Computed values

According to HSE06 on r²SCAN geometries, an O atom (bonded to 2 Ga and 2 Zn; 2.83 Å from the defect) at an O vacancy holding two H (charge 0; as two H on metals; the missing O was bonded to 1 In, 1 Ga and 1 Zn; nearest metals Ga at 2.0 Å, Zn at 2.2 Å, In at 2.2 Å, Ga at 3.0 Å and Zn at 3.7 Å) in InGaZnO4 (amorphous, low density, 4.75 g/cm³) (remark: such values missed their lab check; a learned potential made the glass) has a ¹⁷O quadrupolar coupling constant C_Q of 2.95 MHz.